When a (001) thin film of potassium iodide (KI) (approximately 11 Å thick, with Na on the outermost K sites) is calculated with DFT (PBE), the E_vac − E_CBM is 2.77 eV.

We ran PBEsol+D3 on tin on the gallium site (SnGa) (site 5 of 6) in ordered GaP₀.₅As₀.₅ (Cm, monoclinic) (Sn doping level: 16.7%) and found that its calculated max. energy gap near EF is 0.338 eV and its calculated highest occupied to lowest unoccupied eigenvalue gap is 0.000 eV. Experiment gives undoped GaP0.5As0.5 (alloy, F-43m) a band gap of 2.05 eV.

We ran HSE06@PBE on a (11-20)-oriented CuPt-ordered In₀.₅Al₀.₅P surface (R3m, rhombohedral) (8.1 Å thick layer) and found that its IP is 5.94 eV.

When a (110)-oriented LiInO surface (P4/mmm, tetragonal) (10.4 Å thick layer) is calculated with DFT-LDA, the vacuum work function is 4.24 eV.